Computed values

Rb2YBiSe4 (No. 10), at 600 K
functional: r²SCAN+rVV10
phononic part of the thermal conductivity for heat flow along the crystallographic a axis: 1.1 W/(m K)
κ_L,b: 1.2 W/(m K)
LTC along the c-axis: 0.80 W/(m K)

Cu2RhF6 (No. 58)
functional: r2SCAN
root-mean-square displacement of Cu along one axis at 298 K: 0.107 Å
root-mean-square displacement of Rh along one axis at 298 K: 0.090 Å
root-mean-square displacement of F along one axis at 298 K: 0.125 Å

Ge3Te2Se (No. 59)
functional: HSE06 + spin-orbit coupling
intrinsic carrier concentration at 300 K: 9.7e+14 cm⁻³
intrinsic carrier concentration at 600 K: 3.7e+17 cm⁻³
intrinsic carrier concentration at 900 K: 4.3e+18 cm⁻³

ordered Ge0.75Si0.25O2 (No. 154), holes
functional: HSE06 + spin-orbit coupling
remark: The holes are so heavy that they may hop rather than move in bands, which the calculation assumes
Seebeck coefficient at 900 K and a carrier concentration of 1e+18 cm⁻³: 897 μV/K
Seebeck coefficient at 900 K and a carrier concentration of 1e+19 cm⁻³: 698 μV/K
Seebeck coefficient at 900 K and a carrier concentration of 1e+20 cm⁻³: 500 μV/K
Seebeck coefficient at 900 K and a carrier concentration of 1e+21 cm⁻³: 302 μV/K